DFT-r2SCAN gives a (021)-oriented orthorhombic Y5Te3 surface in Pnma a surface energy of 0.7 J/m².
r2SCAN+rVV10 gives the (210) surface of Ti2Ga2Al in P4/m a surface energy of 1.9 J/m².
r2SCAN+rVV10 gives a (110)-oriented cubic In5LiO8 surface in F-43m a surface energy of 1.3 J/m².
DFT-r2SCAN predicts that a (111)-oriented tetragonal Bi8Cu3Pr4 surface in P-42m has a surface energy of 0.7 J/m².